DFT results

Calculations on L12 ScPt3 (cell and coordinates from the r²SCAN meta-GGA) with HSE06 hybrid DFT yield a Sharvin conductance per unit area through the (001) plane of 0.687 ×10¹⁵ S/m², a Sharvin conductance per unit area through the (110) plane of 0.705 ×10¹⁵ S/m² and a Sharvin conductance per unit area through the (111) plane of 0.739 ×10¹⁵ S/m².

With r2SCAN + SOC, we obtain for CaAu2Ge2 [I4/mmm, No. 139] (cell and coordinates from the r²SCAN meta-GGA) a Sharvin conductance per unit area through the (001) plane of 0.601 ×10¹⁵ S/m², a Sharvin conductance per unit area through the (100) plane of 0.467 ×10¹⁵ S/m², a Sharvin conductance per unit area through the (110) plane of 0.454 ×10¹⁵ S/m², a Sharvin conductance per unit area through the (101) plane of 0.489 ×10¹⁵ S/m² and a Sharvin conductance per unit area through the (111) plane of 0.470 ×10¹⁵ S/m².